Calculated properties

At the HSE06 with spin–orbit coupling level, the junction between InP and MgSe₀.₃₇₅S₀.₆₂₅, (110) orientation, at the in-plane lattice constant of InP shows a barrier height for holes going from InP to MgSe0.375S0.625 of 1.45 eV, a theoretical energy gap of InP of 1.38 eV and a theoretical energy gap of MgSe0.375S0.625 of 3.58 eV.